Calculated properties

MS2 predicts that MoS4Sn in #51 (biaxial ε∥ = +1.6%, (010) plane) has a density of states within about 0.4 eV of the Fermi energy of 0.326 states/eV per atom.
PBEsol predicts that Ge4OSTe2 in #42 has a density of states within about 0.2 eV of the Fermi energy of 0.025 states/eV per atom.